DFT results

r2SCAN+D4 run on akimotoite (magnesium metasilicate) (R-3) finished: calculated band gap = 7.1 eV [measured: MgSiO3 (enstatite, Pbca): band gap 8.8 eV (300 K, normal-incidence specular reflectance)]
GGA-PBEsol run on zircon-type yttrium vanadate finished: calculated band gap = 2.9 eV [measured: optical gap 4.0 eV (approximate absorption edge)]
LAK run on rhombohedral Al4C3 (R-3m), +1.2% uniaxial strain along [11-20] finished: calculated band gap = 1.8 eV [measured: unstrained Al4C3 (R-3m): band gap 3.0 eV (approximate value)]
AM05 run on trigonal Hf₂VNbN₄ (P3m1), constrained to the Hf₂TaNbN₄ lattice finished: calculated band gap = 0.0 eV